DFT results

crystal; system; theory; remark; result
rutile TiO2 with 2 Al for Ti and 1 O vacancy in 8 formula units; lowest arrangement found, (110) film clamped to the lattice of SnO2, space group P1; GGA-PBEsol; not checked against measurements; "strain energy relative to the unstrained cell 275.1 meV per formula unit; avg. in-plane stress (tensile +, compressive −) 13.3 GPa; in-plane misfit strain from the basal lattice constant (tensile positive) 4.86 %; in-plane strain imposed via lattice parameter c (positive = tensile) 8.95 %"
Ba2HfO4 in the Ruddlesden-Popper structure; I4/mmm film in (001) orientation, strained 0% along both in-plane directions; GGA-PBEsol; not checked against measurements; "strain energy relative to the unstrained cell 0.0 meV per formula unit; avg. in-plane stress (tensile +, compressive −) 0.0 GPa"
8-formula-unit anatase TiO2 supercell with 1 Sn substituted for Ti; monoclinic Cm-phase film, (101) orientation, biaxial strain of -2%; r²SCAN+rVV10; not checked against measurements; "strain energy relative to the unstrained cell 25.0 meV per formula unit; avg. in-plane stress (tensile +, compressive −) -5.7 GPa"
perovskite-type BaZrO3; (110) film, -2% epitaxial strain, Imma phase; GGA-PBEsol; not checked against measurements; "strain energy relative to the unstrained cell 50.2 meV per formula unit; avg. in-plane stress (tensile +, compressive −) -5.9 GPa"
perovskite-type LaLuO3; P21/m film in (001) orientation, strained -3% along both in-plane directions; GGA-PBEsol; not checked against measurements; "strain energy relative to the unstrained cell 113.0 meV per formula unit; avg. in-plane stress (tensile +, compressive −) -8.6 GPa"
rutile-structured TiO2; (111) film strained 50% of the way to the lattice of SnO2, space group Cc; GGA-PBEsol; not checked against measurements; "strain energy relative to the unstrained cell 42.1 meV per formula unit; avg. in-plane stress (tensile +, compressive −) 7.4 GPa; in-plane misfit strain from the basal lattice constant (tensile positive) 1.91 %; in-plane strain imposed via lattice parameter c (positive = tensile) 4.63 %"
TiO2 anatase; (001)-oriented film strained by 50% of its lattice mismatch with CaRuO3, I41/amd phase; r²SCAN+rVV10; not checked against measurements; "strain energy relative to the unstrained cell 2.0 meV per formula unit; avg. in-plane stress (tensile +, compressive −) 1.7 GPa; imposed biaxial strain (positive values are tensile) 0.55 %"
perovskite-type CaTiO3; (001) epitaxial film at a biaxial misfit strain of +1%, P21 phase; DFT-LDA; "not checked against measurements; its symmetry isn't settled"; "strain energy relative to the unstrained cell 15.1 meV per formula unit; avg. in-plane stress (tensile +, compressive −) 4.1 GPa"
SrTiO3 in the perovskite structure with 1 La and 1 Al substituting for Sr and Ti, respectively, per 4 f.u.; lowest-energy arrangement considered, (001) film with in-plane lattice parameters fixed to those of LaNiO3, SG P2; DFT-LDA; "not checked against measurements; for one orientation of the dopants"; "strain energy relative to the unstrained cell 22.3 meV per formula unit; avg. in-plane stress (tensile +, compressive −) -4.9 GPa; imposed biaxial strain (positive values are tensile) -1.74 %"
rutile TiO2; (111) film at -3% biaxial strain, space group Cm; GGA-PBEsol; not checked against measurements; "strain energy relative to the unstrained cell 76.0 meV per formula unit; avg. in-plane stress (tensile +, compressive −) -13.6 GPa"
Sr4Ti3O10 in the Ruddlesden-Popper structure; (001) film at -0.5% biaxial strain, space group Cmce; r²SCAN+rVV10; not checked against measurements; "strain energy relative to the unstrained cell 10.3 meV per formula unit; avg. in-plane stress (tensile +, compressive −) -1.6 GPa"
Ca3Ti2O7 in the Ruddlesden-Popper structure; (001) film at +2% biaxial strain, space group Cmc21; DFT-LDA; not checked against measurements; "strain energy relative to the unstrained cell 86.1 meV per formula unit; avg. in-plane stress (tensile +, compressive −) 4.5 GPa"
oxygen-deficient Al-doped rutile TiO2 (2 Ti-site Al and 1 O vacancy in 8 f.u.); lowest-energy arrangement considered, (101) film with in-plane lattice parameters fixed to those of RuO2, SG P1; GGA-PBEsol; not checked against measurements; "strain energy relative to the unstrained cell 4.8 meV per formula unit; avg. in-plane stress (tensile +, compressive −) -2.1 GPa; in-plane misfit strain from the basal lattice constant (tensile positive) -1.80 %; in-plane strain imposed via lattice parameter c (positive = tensile) 4.96 %"
Si-substituted rutile TiO2 (1 Si_Ti per 8-f.u. cell); Cm phase under (110) epitaxial strain to match IrO2; DFT-LDA; "not checked against measurements; for one orientation of the dopants"; "strain energy relative to the unstrained cell 215.3 meV per formula unit; avg. in-plane stress (tensile +, compressive −) 11.5 GPa; in-plane misfit strain from the basal lattice constant (tensile positive) -1.48 %; in-plane strain imposed via lattice parameter c (positive = tensile) 8.46 %"
perovskite SrTiO3 with 1 Hf for Ti in 4 formula units; (110) film at 0% biaxial strain, space group P1; DFT-LDA; "not checked against measurements; for one orientation of the dopants"; "strain energy relative to the unstrained cell 4.1 meV per formula unit; avg. in-plane stress (tensile +, compressive −) -0.8 GPa"
perovskite SrTiO3:Zr (1 Zr_Ti per 4 f.u.); (110) epitaxy on SrRuO3, misfit fully accommodated elastically, film symmetry P1; r²SCAN+rVV10; "not checked against measurements; for one orientation of the dopants"; "strain energy relative to the unstrained cell 25.4 meV per formula unit; avg. in-plane stress (tensile +, compressive −) -4.2 GPa; imposed biaxial strain (positive values are tensile) -1.09 %"